First-principles data

Q: What does HSE06 give for an oxygen-on-nitrogen antisite defect in disilicon dinitride oxide (Si2N2O) in Cmc21, no. 36 (charge 0, spin 1/2, about C1 symmetry, nucleus: O with 2 Si at 1.62 Å, 3.78 Å from the atom with the most spin) (remark: this charge is never the stable one)?
A: The ¹⁷O A_iso is -2.65 MHz, the ¹⁷O dipolar hyperfine coupling T (A∥ = a_iso + 2T) is -0.20 MHz, the ¹⁷O quadrupolar coupling constant CQ is -5.25 MHz, the η_EFG is 0.06 and the net unpaired spin inside the atomic Voronoi polyhedron is 0.002 electrons.

Q: What does RPBE//rev-vdW-DF2 give for cyclo[CH2CH2CH2CHCH] adsorbed on Mo(110) (remark: the same calculation in rev-vdW-DF2 missed its lab check)?
A: The chemisorption or physisorption energy (negative if bound) is -0.56 eV and the formation energy referenced to gas-phase CH4 and H2 is 4.81 eV.

Q: What does LDA on r2SCAN+rVV10 geometries give for a ferroelectric orthorhombic (Pca2_1) Hf0.5Zr0.5O2 (001) film sandwiched between short-circuited NiO2-terminated LaNiO3(001) electrodes (8 cation planes thick, ordered alloy, cubic perovskite LaNiO3 strained to fit the film, abrupt single-domain model, polarization counted from cubic fluorite) (remark: the same calculation in r2SCAN+rVV10 missed its lab check; the electrode is strained by up to 6.2%; an electrode reconstructed; a band edge is near the Fermi level in r2SCAN+rVV10, so carriers may spill into the film; includes any change in the interface's bonding)?
A: The electron barrier change ΔΦn upon polarization switching (away from the electrode minus toward it) is 0.21 eV.

Task: estimate the HSE06 on r2SCAN geometries result for an In atom (neighbours O at 2.09, 2.13, 2.14, 2.16 and 2.17 Å; nearest metal Zn at 3.05 Å; 5.27 Å from the defect) at an O vacancy (charge +1; the missing O was bonded to 2 In and 2 Zn; nearest metals In at 1.8 Å, Zn at 2.3 Å, In at 2.6 Å, Zn at 3.2 Å and Zn at 3.3 Å) in amorphous indium zinc oxide with an atomic In:Zn ratio of 1:3 (remark: not checked against measurements; a learned potential made the glass; it may ionize in a larger cell; this method's Ga and In couplings were 30 to 70% too small in two measured radicals; the isotropic part lacks core polarization; this form is never the stable one in HSE06).
Answer: ¹¹⁵In isotropic hyperfine coupling constant 72.7 MHz, smallest-magnitude eigenvalue of the In-115 hyperfine matrix 70.6 MHz, ¹¹⁵In HFCC (intermediate-magnitude principal component) 70.8 MHz and largest-magnitude principal value of the ¹¹⁵In hyperfine tensor 76.8 MHz

Q: What does ωB97X-D3(BJ) give for gaseous (SiH3)2O (name: disiloxane)?
A: The ZPE is 1.507 eV.

Q: What does scalar-relativistic CCSD(T) give for the iodine–platinum neutral-atom pair in isolation (pair energy minus the sum of the isolated-atom energies, lowest state found) (remark: not checked against measurements; lacks spin-orbit coupling, which matters here)?
A: The pair potential V(r) at r = 1.2 Å is 138.7 eV, the pair potential V(r) at r = 1.3 Å is 88.48 eV, the pair potential V(r) at r = 1.4 Å is 55.65 eV, the pair potential V(r) at r = 1.5 Å is 34.47 eV, the pair potential V(r) at r = 1.6 Å is 20.70 eV and the pair potential V(r) at r = 1.8 Å is 5.928 eV.

Task: estimate the HSE06 result for tetragonal (P42/nmc) HfO2 with Gd on 6.25% of the cation sites and compensating vacancies on 1.56% of the O sites (stress-free, one quasi-random Hf30Gd2O63 cell) (remark: not checked against measurements; the tetragonal cell is distorted, and is tetragonal only on average; the cell is held, and may deform if free).
Answer: orientationally averaged ε∞ 4.38

Q: What does ωB97M-V/SMD//B3LYP-D4 give for the aqueous oxidation of the Ge-H bond of GeH(SiH3)F-H (a cluster model of SiGe) by peracetic acid (3 further explicit waters, etchant at 1 mol/L, multistep oxidation) (remark: this method missed its lab check; no saddle was found, so a constrained structure stands in for it)?
A: The electronic energy of the first transition state (Ge-O bond formation) relative to the separated reactants is -25.1 kJ mol⁻¹.

Q: What does ωB97M-V/SMD//B3LYP-D4 give for aqueous-phase Ti–O bond scission by HF + H3O⁺ in the TiO2 model cluster TiF3-OTi(OH)3 (extra explicit H2O: 3, etchant: 1 mol/L, preassociated, pathway: metal binds incoming ligand first) (remark: this method missed its lab check; includes the metal's uptake of water; the metal may hold too few waters; forms with a further bridge, which can be much lower, were left out)?
A: The reactant-complex free energy at 25 °C, referenced to the free reactants is -44.6 kJ mol⁻¹, the Gibbs free energy of the first transition state (Ti-F bond formation and H transfer) relative to the separated reactants at 25 °C is -29.9 kJ mol⁻¹, the free energy at 25 °C of the intermediate with the bond unbroken and a new non-aqua ligand on the metal centre, relative to the isolated reactants is -83.8 kJ mol⁻¹, the free energy of the second transition state (Ti–O bond breaking) relative to the isolated reactants at 25 °C is -42.1 kJ mol⁻¹ and the G(product complex) − G(separated reactants) at 25 °C is -55.8 kJ mol⁻¹.

Q: What does HSE06 give for interstitial O atom in the vicinity of the a-Al2O3/a-InGa3Zn2O8 interface (1.2 Å into the amorphous Al2O3 from interface 2, bonded to 1 Ga + 1 O + 1 Zn at charge +2, bonded to 2 Al + 1 Zn at charge -2) (remark: one site in one model; the glass itself may hold the carrier; its depth differs with its charge; this method missed its lab check)?
A: The (+2/+1) charge transition level above the a-InGa3Zn2O8 VBM is 0.49 eV, the energy from the +2/+1 transition level up to the amorphous InGa3Zn2O8 CBM is 2.37 eV, the (+2/+1) charge transition level above the a-Al2O3 VBM is 0.13 eV and the energy from the +2/+1 transition level up to the amorphous Al2O3 CBM is 5.30 eV.

Task: estimate the r2SCAN+rVV10 with PBEsol's Born charges and ε∞ result for perovskite LaAlO3 ((001) film at +2% biaxial strain, space group Imma, pseudocubic axes a ≤ b, single domain at 0 K and fixed strain) (remark: not checked against measurements).
Answer: mean zero-frequency dielectric permittivity ε(0) 29.2, static dielectric constant perpendicular to the film 24.0, total (electronic + ionic) dielectric constant along a 31.8, b-axis static dielectric constant 31.8 and εc(0) 24.0

Task: estimate the ωB97M-V/SMD//B3LYP-D4 result for aqueous-phase Si–C scission by OH⁻ in the Si(CH2SiH3)2(OH)-CH2SiH3 cluster model of SiC or SiCO (1 M etchant, 3 more waters treated explicitly, associative channel) (remark: this method missed its lab check).
Answer: reactant-complex free energy at 25 °C, referenced to the free reactants -3.2 kJ mol⁻¹, ΔG‡(TS1) vs. separated reactants (Si–O formation, 25 °C) 65.0 kJ mol⁻¹, ΔG(INT) vs. separated reactants (adduct, 25 °C) 46.6 kJ mol⁻¹, Gibbs free energy of TS2 (Si–C bond cleavage with H transfer) relative to the separated reactants at 25 °C 115.3 kJ mol⁻¹ and G(product complex) − G(separated reactants) at 25 °C -82.0 kJ mol⁻¹